Calculated properties

Formula; Space group; System; Method; Remark; Result
Rh(111) (clean surface); -; "Si atom (in SiH; bonded to H, and to 3 Rh of the surface) of reacted SiH2 (split into SiH (on Rh) and H (on Rh)), θ = 1.01 nm⁻²"; r2SCAN+rVV10; other products may be lower; "Si–H bond length 1.49 Å; min. Si-Rh bond length (to surface) 2.28 Å; longest adsorbate–surface Si–Rh bond 2.29 Å; height h above the top non-H atom of the adsorbate-free slab 1.7 Å"
substrate-free Hf0.5Zr0.5O2 film 6 cation layers thick, cut parallel to the (101) plane of the tetragonal P42/nmc crystal; -; indexed on a 3.6 × 3.6 × 5.2 Å cell, Hf and Zr in alternate planes, with 2 H2O taken up on each face, doped with 2 Gd for Hf and 1 O vacancy per 45 Å² cell, dopants in the middle layers; one-shot HSE06 on r2SCAN+rVV10 orbitals and geometries; not checked against measurements; solution energy with chemical potentials set by bixbyite-type Gd2O3 and m-HfO2 -0.349 eV per Gd
organosilicate glass (SiCOH) with CH2 as a quarter of its bridges (modelled as Si32C16O48H32); -; reaction Si-C + H2S → Si-SH + H-C of one molecule with one Si-C bond, at one 1.84 Å bond picked as typical, with the attacked Si bonded to 3 O and 1 C, and the leaving C to 2 H and 2 Si at angles of 110°, 110° and 110° to the bond; r2SCAN+rVV10; "barely checked against measurements; the glass is a bond-switching model; other bonds change too; probably about 0.2 eV too low, to judge by coupled cluster on molecules"; "transition-state energy relative to the gas-phase molecule and pristine glass 2.57 eV; ETS − E(lowest state of the molecule beside the bond) 3.06 eV"
amorphous GeO2 network; -; reaction Ge-O + HCl → Ge-Cl + H-O of one molecule with one Ge-O bond, attack on Ge bonded to 4 O, cleaving one typical 1.75 Å bond to O that bridges 2 Ge at 126°; PBE0-D3(BJ) on r2SCAN+rVV10 geometries; "not checked against measurements; a learned potential made the glass"; relative energy ΔE of the reactant complex (free gas + empty glass = 0) -0.33 eV
gaseous VCp(OH); -; name: (cyclopentadienyl)(hydroxo)vanadium; ωB97M-V without VV10//ωB97X-D3(BJ); -; permanent dipole moment 0.12 D
substitutional Mo at the Co site 1.9 Å below the Co/Si-terminated CoSi2(110) surface; -; relaxed Mo position: off-site; BEEF-vdW on rescaled rev-vdW-DF2 geometries; "the same calculation in rev-vdW-DF2 missed its lab check on pure metals; metastable, as the impurity lies lower away from the site"; Mo-on-Co substitutional formation energy E_form with chemical potentials from the elemental solids (Co ferromagnetic) 1.65 eV
(101) face of α-cristobalite (SiO2) bearing 4.9 single silanols (≡Si–OH) per square nanometre; -; "reaction O-AlMe(OiPr)* + H2O → O-AlMe(OH)* + iPrOH (co-reactant's ligand exchange; following O-H* + AlMe2(OiPr) → O-AlMe(OiPr)* + CH4; the grafted Al is bonded to one O and one OH of the surface), slab area 1.63 nm² per cell"; transition-state theory on HSE06-D3(BJ)//r2SCAN+rVV10 with a ωB97M-V cluster correction; "r2SCAN+rVV10 missed its lab check on barriers; the products lie above the transition state"; "log10 of the rate constant (s⁻¹) for reaction from the adsorbed state at 100 °C 7.6; log10 of the rate constant (s⁻¹) for reaction from the adsorbed state at 200 °C 8.5; log10 of the rate constant (s⁻¹) for reaction from the adsorbed state at 300 °C 9.0; log10 of the rate constant (s⁻¹) for reaction from the adsorbed state at 400 °C 9.4"
SiO2 on Si0.75Ge0.25(110) coherently strained to Si; -; Si dangling bond (backed by three Si, a centre of the Pb family) near the interface, 0.9 Å into the Si0.75Ge0.25 from interface 1, total charge 0, reaction: Si-H + HF → Si-F + H2; r2SCAN; "one path at one site in one model; not checked against measurements"; "initial-state energy relative to the isolated neutral passivated site and gas-phase HF -0.29 eV; saddle-point energy measured from the neutral passivated site and a gas-phase HF molecule at infinite separation 1.33 eV; energy of the reaction end point, taking the isolated charge-neutral passivated site plus HF(g) as zero -0.83 eV; ΔE(∞), reactants and products each at infinite separation -0.97 eV"
Ir_i in amorphous Zn2SiO4; -; defect charge 0, ensemble average over cells; r2SCAN; "not checked against measurements; a learned potential made the glass; charge or spin leaves the guest in some cells"; ΔE‡ for 10 Å migration from the lowest-energy site 2.48 eV
the reaction Ti(CH3)Cl3* → Ti(CH2)Cl3* + H* on Si-terminated C54-TiSi2(111) precovered with 10.3 Cl per nm²; -; 1.36 nm² cell; harmonic transition-state theory on r2SCAN+rVV10//rev-vdW-DF2; "the same calculation in rev-vdW-DF2 missed its lab check on clean surfaces' barriers; the layer has a lower arrangement that the search missed; the surface itself rearranges; counts from the reactant's rearranged layer; the top may be too high, as its layer is in a higher form than the reactant's; may include a further rebuilding of the surface; may be too fast, as any rise to the separated fragments isn't counted"; base-10 logarithm of the reaction probability per incident gas molecule at 300 °C, if not blocked by the layer -18.1
reactant complex of the gas-phase protolysis Pt(CH3)(cod)(OH) + H2O → Pt(cod)(OH)2 + CH4; -; "singlet; cod: 1,5-cyclooctadiene"; ωB97X-D3(BJ); -; "ΔS(298 K, 1 bar) relative to separated reactants -118.7 J/(mol K); total Hirshfeld charge of the reactant 1 fragment 0.10 e"
gaseous Ni(CO)3; -; name: tricarbonylnickel; G0W0@ωB97X-D3(BJ)//ωB97X-D3(BJ); not checked against measurements; "binding energy of the occupied level numbered 1 from the HOMO, degenerate sets counted once 8.3 eV; binding energy of the occupied level numbered 2 from the HOMO, degenerate sets counted once 8.5 eV; binding energy of the occupied level numbered 3 from the HOMO, degenerate sets counted once 8.7 eV; binding energy of the occupied level numbered 4 from the HOMO, degenerate sets counted once 15.0 eV; binding energy of the occupied level numbered 5 from the HOMO, degenerate sets counted once 16.2 eV; binding energy of the occupied level numbered 6 from the HOMO, degenerate sets counted once 16.4 eV"
gaseous SnMe3(OMe); -; name: methoxotrimethyltin; CCSD(T)//ωB97X-D3(BJ); not checked against measurements; "IP_vert 9.29 eV; ionization energy (adiabatic) 8.75 eV"
t-phase ZrO2 (P42/nmc) doped with 6.25% La (cation-site basis) and 3.12% F (anion-site basis); -; relaxed lattice parameters and positions (zero stress), one Zr30La2O62F2 SQS, no configurational averaging; PBEsol; the same calculation in r2SCAN+rVV10 missed its lab check; energy above the polar orthorhombic phase (Pca2_1) 15.9 meV per formula unit
transition state of the gas-phase protolysis Ir(acac)3 + CH3OH → Ir(CH3O)(acac)2 + Hacac; -; "singlet path; Hacac: acetylacetone (enol), acac: acetylacetonate"; ωB97X-D3(BJ); -; "breaking Ir–O bond length 2.08 Å; Mayer bond order for the Ir-O bond being cleaved 0.39; breaking H–O bond length 2.10 Å; Mayer bond order for the H-O bond being cleaved 0.00; length of the forming Ir–O bond 1.99 Å; MBO of the forming Ir–O bond 0.69"
TiTaN2; No. 141; bound F–vacancy pair, with the vacancy on the N site,, F adjacent to 3 Ta, 3 Ti, 12 N (vacancy creation included, F from HF → H2 release, removed N to the pure element); PBEsol on rescaled r2SCAN geometries; "not checked against measurements; the real crystal is probably full of vacancies, unlike this ideal one"; "E_sol (no ZPE) 3.03 eV; E_sol incl. r2SCAN ZPE 2.96 eV"
freestanding 1L h-BN; -; one impact of a neutral 35 eV Ar atom, at normal incidence onto a 0 K slab, trajectory passing 0.71 Å from B and 0.73 Å from N, both at the top, depths measured from the host's highest atom, positive downward, negative above; r2SCAN molecular dynamics; one trajectory, not a mean; "potential energy change ΔV at 1 fs along the trajectory -0.03 eV; potential energy change ΔV at 6 fs along the trajectory 0.17 eV; potential energy change ΔV at 11 fs along the trajectory 1.94 eV; potential energy change ΔV at 16.4 fs along the trajectory 9.36 eV; potential energy change ΔV at 21.9 fs along the trajectory 16.11 eV; potential energy change ΔV at 25.6 fs along the trajectory 14.34 eV"
wurtzite GaN; No. 186; nitrogen–silicon defect pair (N_i–Si_Ga), lowest-energy configuration for each charge state; DD-r2SCAN; not checked against measurements; "(+/0) defect level above the top of the valence band 2.07 eV; pressure coefficient of the (+1/0) transition level relative to the valence band maximum -3 meV/GPa; pressure coefficient of the (+1/0) transition level relative to the conduction band, as depth below the CBM 41 meV/GPa"
amorphous indium gallium oxide with an atomic In:Ga ratio of 1:5; -; "Ga atom (with a share of the trapped electrons; neighbours O at 1.86, 1.88 and 1.92 Å; nearest metal Ga at 2.59 Å; 1.59 Å from the defect) at an O vacancy (charge 0; the missing O was bonded to 3 Ga; nearest metals Ga at 1.4 Å, Ga at 1.6 Å, Ga at 2.8 Å, Ga at 3.2 Å and Ga at 3.4 Å)"; LAK ΔSCF on r2SCAN geometries; "not checked against measurements; a learned potential made the glass"; core-electron binding energy shift ΔCEBE of Ga 2p from the Ga mean in the defect-free film -0.55 eV
shorted Hf0.5Zr0.5O2 FeCAP (Pca21 phase, (001) orientation) with RuAl(110) on both sides; -; 8 cation layers, ordered alloy, CsCl-structure RuAl lattice-matched to the film, abrupt monodomain, P measured from cubic fluorite, top interface with an extra 1/2 N per outermost cation, polarization directed away from the top interface; LDA on r2SCAN+rVV10 geometries; not checked against measurements; electric field in the film perpendicular to the interfaces (positive in the polarisation direction) -0.4 MV/cm
freestanding (010)-oriented antipolar Pbca ZrO2 thin film with a thickness of 6 cation layers; -; Miller indices referred to a 10.1 × 5.3 × 5.1 Å cell, 2 H2O adsorbed per 51 Å² surface cell on each side; r2SCAN+rVV10; "not checked against measurements; the bare film is only metastable; sensitive to the arrangement of H"; ΔIP vs. bare film (bulk VBM reference, mean of both surfaces) -1.71 eV
2H-AlN; -; carbon substituting for aluminum (C_Al), charge 0, Cs symmetry, atom: the defect's C, with 3 N as neighbours; r2SCAN; -; "Einstein wavenumber ν̃_E in the stiffest direction with the remaining atoms held fixed 845 cm^-1; single-atom vibrational frequency along the axis of intermediate stiffness with all other atoms frozen 830 cm^-1; ν̃_E (softest axis, all other atoms fixed) 261 cm^-1"
otherwise H-saturated Si(110) surface; -; those unreacted Si-H bonds that were held in place (6 per cell) around the step GaCl3(g) → GaCl2* + Cl* (at two bonded surface atoms (bare Si and bare Si)), supercell cross-section 1.3 nm²; finite-field PBEsol; "not checked against measurements; the product may have lower forms; each bond is taken as a local mode"; total IR int. of their str. modes (after step, out-of-plane E-field) 16 km/mol
Ru(cod)(CO)3 adsorbed on Ru(0001) precovered with 7.5 O per nm²; -; 1.59 nm² cell, cod: 1,5-cyclooctadiene; rev-vdW-DF2; a ligand is bound by another atom than usual; "q_Bader(ads) -0.65 e; Δφ on adsorption -1.06 eV; top harmonic vibrational frequency of the adsorbed species 3063 cm^-1"
amorphous gallium zinc oxide with an atomic Ga:Zn ratio of 1:5; -; "O atom (bonded to 1 Ga and 3 Zn; 2.80 Å from the defect) at an O vacancy holding one H (charge -1; as H on metal; the missing O was bonded to 2 Ga and 1 Zn; nearest metals Ga at 1.6 Å, Zn at 2.0 Å, Ga at 2.9 Å, Zn at 3.0 Å and Zn at 3.3 Å)"; HSE06 on r2SCAN geometries; "such values missed their lab check; a learned potential made the glass; metals trap two of the electrons, and in HSE06 such forms are almost never as stable as charge +1; the sign means little, as η is near 1"; C_Q (e²qQ/h) of ¹⁷O -2.54 MHz
Si(001) with an overlayer of Si3N4; -; "N atom (bonded to 1 H at 1.02 Å and 2 Si at 1.70 to 1.73 Å; 0.5 Å from the defect's centre; 0.1 Å into the amorphous Si3N4 from the interface) at an N dangling bond (backed by two Si) with added H (charge +2; 0.1 Å into the amorphous Si3N4 from the interface) in a stack"; HSE06; "one small model of the interface; includes a wider rearrangement of the stack"; ground-state intrinsic atomic orbital (IAO) charge on the nitrogen atom -1.02 e
wurtzite ZnO; -; platinum substituting for zinc (Pt_Zn), neutral defect with 2 unpaired electrons, Pt moved off its site, 1 × 10²⁰ defects per cm³; HSE06 (partly with r2SCAN force constants) + T-matrix and Boltzmann transport; "the same calculation in r2SCAN missed its lab check; leaves out scattering by the defect's spin or reorientation"; "mean defect scattering rate of 1.5 THz phonons 23 ns⁻¹; mean defect scattering rate of 2 THz phonons 95 ns⁻¹; mean defect scattering rate of 3 THz phonons 52 ns⁻¹; mean defect scattering rate of 4 THz phonons 51 ns⁻¹"
In_2/β-Mo2N(001) (bare surface); -; lowest-energy structure found, unreacted with the surface; r2SCAN+rVV10; "this method missed its lab check; the slab's magnetism may be an artefact"; "Eb/n relative to isolated adatoms (positive = attractive) 0.01 eV; reaction energy for cluster(N) → cluster(N−1) + isolated adatom, all adsorbed 0.01 eV; E_bind per atom, free-atom reference (positive = stable) 3.15 eV"
(111) facet of In2O3 in the bixbyite structure, hydroxylated to 3.4 bridging OH per nm²; -; "N atom (in C8H24N4Ta; bonded to 2 C and Ta) of the adsorbed product of the step O-H* + Ta(NMe2)5 → O-Ta(NMe2)4* + HNMe2, θ = 0.56 nm⁻²"; HSE06 ΔSCF on r2SCAN+rVV10 geometries; "its lab check passed, but had no case like this; the product may have lower forms"; N 1s core ionization energy (relative to the vacuum level of the surface with no adsorbate, calibrated using one experimental peak) 403.11 eV
IrSi; No. 62; nickel diffusion by exchange with a vacancy, substitutional on the Si site, paired with a Si vacancy, b < a < c setting; r2SCAN; not checked against measurements; solute–vacancy binding energy (positive = attractive) 0.17 eV
interstitial O in amorphous In-Ga-Zn oxide (In:Ga:Zn = 4:2:3); -; at a site where it rests at charge 0 as a peroxide ion, with O bonded to Zn at 1.91 Å, In at 2.18 Å, and O bonded to In at 2.22 Å, In at 2.28 Å, In at 2.31 Å, Fermi level at the conduction band minimum, against ½O2; DD-PBE0; "a learned potential made the glass; not checked against measurements, and a related check on crystals missed; a single hole may be bound too weakly; one site in one model; a lower form of another sort isn't counted"; energy of formation for charge state -1 -0.09 eV
amorphous indium zinc oxide (1:1 In:Zn) with one O replaced by Cl; -; mean of the values at the individual sites; DD-PBE0; "a learned potential made the glass; not checked against measurements; the sites that gave a value needn't be typical; some of the neutral vacancies are shallow in r2SCAN, and may ionise in a larger cell"; Fermi level, counted upwards from the conduction band minimum, at which the ion takes two electrons and parts into a neutral O vacancy and a distant ion (charge +1) 0.46 eV